First-principles data

AlMg2Pt2 (C2/c, monoclinic); r²SCAN; interband ε2 at 0.5 eV 78; interband ε2 at 0.75 eV 71; interband ε2 at 1 eV 47; interband ε2 at 1.25 eV 28; interband ε2 at 1.5 eV 19; interband ε2 at 2 eV 15
PdRh4Sn3Sr2 (P-4m2, tetragonal); r²SCAN; interband ε2 at 3 eV 10; interband ε2 at 5 eV 4.0
AsPd8Sb2 (C2/m, monoclinic); r²SCAN; interband ε2 at 0.5 eV 64; interband ε2 at 0.75 eV 51; interband ε2 at 1 eV 34; interband ε2 at 1.25 eV 28; interband ε2 at 1.5 eV 22; interband ε2 at 2 eV 15
Ga3In3Mg4 (I-43d, cubic); r²SCAN; interband ε2 at 3 eV 8.9; interband ε2 at 5 eV 1.9
AuTiV (P4/nmm, tetragonal); r²SCAN; interband ε2 at 0.5 eV 49; interband ε2 at 0.75 eV 31; interband ε2 at 1 eV 20; interband ε2 at 1.25 eV 23; interband ε2 at 1.5 eV 25; interband ε2 at 2 eV 25
B2RuTb (Pnma, orthorhombic); r²SCAN; interband ε2 at 3 eV 15; interband ε2 at 5 eV 9.9
Al9Ca3Mg2 (Immm, orthorhombic); r²SCAN; interband ε2 at 3 eV 16; interband ε2 at 5 eV 3.5
In3La2Pd4 (Cmce, orthorhombic); r²SCAN; interband ε2 at 3 eV 11; interband ε2 at 5 eV 7.2
Pd6Sb2Se (P-62m, hexagonal); r²SCAN; interband ε2 at 3 eV 10; interband ε2 at 5 eV 7.4
Ir2MgNi (C2/m, monoclinic); r²SCAN; interband ε2 at 3 eV 15; interband ε2 at 5 eV 5.5
GaSn2Y (P4/mmm, tetragonal); r²SCAN; interband ε2 at 0.5 eV 108; interband ε2 at 0.75 eV 93; interband ε2 at 1 eV 58; interband ε2 at 1.25 eV 48; interband ε2 at 1.5 eV 39; interband ε2 at 2 eV 26
AlRhY4Zn2 (R-3m, rhombohedral); r²SCAN; interband ε2 at 3 eV 15; interband ε2 at 5 eV 6.4